DFT-HSE06 gives Ti2PdAg in P4/mmm, no. 123 a ⟨v_F⟩ of 3.646 10⁵ m/s.
DFT-PBEsol predicts that Au2CdZn in P4/mmm, no. 123 (remark: doubtful) has a ⟨v_F⟩ of 12.37 10⁵ m/s.
DFT-PBEsol gives CaAg2In in P4/mmm, no. 123 (remark: doubtful) a ⟨v_F⟩ of 7.495 10⁵ m/s.
rev-vdW-DF2 predicts that Ru2CuAl in P4/mmm, no. 123 (remark: doubtful) has a ⟨v_F⟩ of 3.875 10⁵ m/s.